Calculated properties

According to r2SCAN meta-GGA, freieslebenite (AgPbSbS₃) has a shear elastic modulus of 13 GPa and a modulus of elasticity in tension of 33 GPa. According to DFT (PBEsol), C15 HfV₂ (space group Fd-3m, cubic) has a shear elastic modulus of 3 GPa and a modulus of elasticity in tension of 10 GPa. According to r2SCAN meta-GGA, Rh2Ge (space group Pnma) has a shear elastic modulus of 75 GPa and a modulus of elasticity in tension of 202 GPa. At the r2SCAN meta-GGA level, NiBe₄Al intermetallic (space group F-43m, cubic) shows a shear elastic modulus of 152 GPa and a modulus of elasticity in tension of 341 GPa. At the r2SCAN meta-GGA level, Ti₅Ni₃ intermetallic (space group P4/mmm, tetragonal) shows a shear elastic modulus of 57 GPa and a modulus of elasticity in tension of 152 GPa. According to r2SCAN meta-GGA, manganese iridium chloride (MnIrCl₆) (space group Fm-3m, cubic) has a shear elastic modulus of 19 GPa and a modulus of elasticity in tension of 49 GPa. According to r²SCAN+rVV10, Ti₂TaCo intermetallic (space group Fm-3m, cubic) has a shear elastic modulus of 49 GPa and a modulus of elasticity in tension of 132 GPa. At the r2SCAN meta-GGA level, Ag3Au5 (space group Cmmm) shows a shear elastic modulus of 25 GPa and a modulus of elasticity in tension of 71 GPa.